DFT results

elementary step *CH2CHC → *CHCHC + *H on the Si/Ti-terminated (131) facet of TiSi2 (C54 structure, a < b < c) / r2SCAN+rVV10//rev-vdW-DF2 (remark: the same calculation in rev-vdW-DF2 missed its lab check; the barrier may be too low, as DFT didn't follow the whole path) / activation barrier from the adsorbed reactant: 1.04 eV
neutral He atom interacting with a neutral Sb atom in vacuum, lowest-lying state found, unrestricted orbitals / scalar-relativistic r2SCAN / expectation value of S² (0.35 Å apart): 0.76 / expectation value of S² (0.4 Å apart): 0.76 / expectation value of S² (0.45 Å apart): 0.76 / expectation value of S² (0.5 Å apart): 0.76 / expectation value of S² (0.6 Å apart): 0.76 / expectation value of S² (0.7 Å apart): 0.76
GaAs (F-43m), ordered alloy with P on 1 of 8 As sites, neutral Ga8As7P supercell, space group F-43m, uniaxial tension along [111], all other stress components relaxed / GGA-PBEsol (remark: not checked against measurements; earlier instabilities weren't tested) / ideal tensile strength (first peak of the true stress): 13.1 GPa / engineering tensile strain at the peak stress: 15.9 % / change in the ideal tensile strength from the pure host's: 2.1 %
substitutional fluorine impurity (F_O) in amorphous In-Ga-Zn-O of composition In:Ga:Zn = 2:1:2, on a host O site, original nearest neighbours Ga (1.82 Å), Ga (1.85 Å) and Zn (1.98 Å) / HSE06 (relaxed in HSE06) (remark: a learned potential made the glass; not checked against measurements; one site in one model) / reaction energy of filling the O vacancy (negative if favourable) (from ½F2, charge 0 when empty and +1 when filled, Fermi level at the conduction band minimum): -4.57 eV / reaction energy of filling the O vacancy (negative if favourable) (from ½F2, charge +2 when empty and +1 when filled, Fermi level at the conduction band minimum): -4.10 eV
a-ZrO2/a-Al2O3 stack, O atom (bonded to 4 Al at 1.80 to 2.04 Å; 4.4 Å from the defect's centre; 4.1 Å into the amorphous Al2O3 from the interface) at an O vacancy (charge +2; 3.1 Å into the amorphous Al2O3 from the interface) in a stack / HSE (remark: one small model of the interface; includes a wider rearrangement of the stack; atoms move off their sites; the defect has rebonded away from its first site) / intrinsic-atomic-orbital (IAO) charge of O (ground state): -0.87 e
the gas-phase reaction MoO2Br2 + Si(OSiH3)3 → MoOBr2 + Si(O)(OSiH3)3, second reactant: a molecular model of an E′ centre, which is a threefold Si with an unpaired electron; surface modeled: silica / collision-limit rate theory on r2SCAN-D4//ωB97X-D3(BJ) (remark: not checked against measurements; no saddle was found, and the real rate may be far lower; the pair has a much lower bound form, so the molecule may stay on the site instead; the pair may be trapped as a complex) / log10 of an upper bound on the rate constant in cm³ molecule⁻¹ s⁻¹ (100 °C, high-pressure limit): -26.4 / log10 of an upper bound on the rate constant in cm³ molecule⁻¹ s⁻¹ (200 °C, high-pressure limit): -22.6 / log10 of an upper bound on the rate constant in cm³ molecule⁻¹ s⁻¹ (300 °C, high-pressure limit): -20.1 / log10 of an upper bound on the rate constant in cm³ molecule⁻¹ s⁻¹ (400 °C, high-pressure limit): -18.3
formation of the InCl2⁺/OH⁻ ion pair in electron collisions with free InCl2(OH) molecules / B2GP-PLYP-D3(BJ)//ωB97X-D3(BJ) (remark: not checked against measurements) / thermochemical threshold energy at 0 K: 9.83 eV
Ti at the coincidence interface between Cu(111) and Ti-terminated TiN(111), A = 0.66 nm² per solute, coincidence lattice of 4:3 surface meshes, azimuthal rotation 30°, TiN strained by -2.4% and -2.4% / RPBE (remark: the same calculation in r2SCAN missed its lab check; an idealized interface, with no sites tried inside the TiN; the conductor would break within itself first) / Rice-Wang change in the work of separation per solute atom (negative if embrittling) (solute on the Cu fracture surface): 0.20 eV